DFT results

[r²SCAN with half a core hole] low-density amorphous InGaZnO4 (5.53 g/cm³), O atom (neighbours Ga at 1.87 Å (which has 4 O), Ga at 1.91 Å (3 O), In at 2.12 Å (5 O); 3.0 Å from the defect) at an O vacancy (charge 0; the missing O was bonded to 1 In, 1 Ga and 1 Zn; nearest metals Ga at 1.5 Å, Zn at 1.7 Å, In at 2.1 Å, Ga at 2.8 Å and Ga at 3.3 Å) (remark: such values missed their lab check; a learned potential made the glass): ΔE_onset (O K-edge XAS, relative to the same atom without the defect) = -0.47 eV, O K-edge XAS spectral centroid relative to that of the same atom in the absence of the defect = -0.10 eV
[transition-state theory on HSE06-D3(BJ)//r²SCAN+rVV10] amorphous SiO2 film surface with an areal OH density of 4.1/nm², MoOCl4 adsorbed on a full inhibitor layer of ethanol (bound by EtOH + OH* → C2H5O* + H2O; 3.4 per nm²), less one molecule per cell,, 1.45 nm² cell, gas at 10 Pa (remark: not checked against measurements; one patch of a glass that a learned potential made; the slab has a lower form; with estimated vibrations): log₁₀ of the equilibrium fractional surface coverage of the undissociated molecule at 400 °C, reactions excluded = -6.2